DFT results

| Crystal | System | Functional | Remark | Result |
|---|---|---|---|---|
| loss of one O atom from adsorbed WO3 to the W(110) surface, leaving WO2* and O* | - | RPBE//rev-vdW-DF2 | this method puts whole depositions too far uphill | ΔE_rxn (species adsorbed separately) -0.82 eV |
| CH3NC* + O* → CH2NC* + OH* on Cu(111) | - | r2SCAN+rVV10//rev-vdW-DF2 | not checked against measurements | ΔE_rxn (species adsorbed separately) 0.25 eV |
| loss of one H atom from adsorbed CHNH2 to the Mo(111) surface, leaving CHNH* and H* | - | r2SCAN+rVV10//rev-vdW-DF2 | not checked against measurements | ΔE_rxn (species adsorbed separately) -0.79 eV |
| CCHCHCO* → CHCHC* + CO* on Rh(211) | - | RPBE//rev-vdW-DF2 | not checked against measurements | ΔE_rxn (species adsorbed separately) -1.38 eV |
| CH3C(C)C(C)CH* → CH3CC* + CHCC* on Ru(10-11) | - | r2SCAN+rVV10//rev-vdW-DF2 | not checked against measurements | ΔE_rxn (species adsorbed separately) -0.44 eV |
| hydroxylated α-quartz SiO2(0001) (9.7 geminal silanols/nm²) | etch step (*O)2SiF2 + HCl(g) + H2O(g) → (*O)SiClF2 + *OH + H2O(g) (HCl breaking the Si-O back bond, with H2O as the proton's relay), simulation cell of 1.44 nm² | RPBE//r2SCAN+rVV10 | not checked against measurements | overall reaction energy (isolated reactants to isolated products) 1.16 eV; net energy change from separated reactants to separated products at the best site located 0.71 eV; energy of reaction from infinitely separated reactants to surface-bound products prior to desorption 1.09 eV |
| the reaction NH3* + Br* → NH2* + HBr* on Si-terminated tetragonal MoSi2(112) | - | optB88-vdW//rev-vdW-DF2 | not checked against measurements | ΔE_rxn (species adsorbed separately) 1.16 eV |
| BN* → B* + N* dissociation on Si-terminated RhSi(011) (MnP type, axes b < a < c) | - | rev-vdW-DF2 | not checked against measurements | ΔE_rxn (species adsorbed separately) 2.08 eV |